Calculated properties

[r2SCAN on r2SCAN+rVV10 geometries] trimethylsilylated α-cristobalite SiO₂(101) (2.4 OSiMe3/nm², 2.4 OH/nm²), N atom (in a molecule with no bond to the surface; bonded to 2 H and N; accepting an H bond from O) of intact adsorbed N2H4, adsorbate coverage of 0.61 per nm² (remark: one of several forms of this termination): Bader charge of N (ground state) = -0.81 e, Bader charge of N (with the core hole, counting its charge) = -0.98 e, adsorbate's gain of Bader electrons with the core hole (which overstates the charge transfer) = 0.16